Calculations on the (0 0 1) facet of LaP$_{5}$ (lanthanum pentaphosphide) (P2$_{1}$/m, no. 11) with RPBE yield a H adsorption energy (RPBE) of 0.68 eV.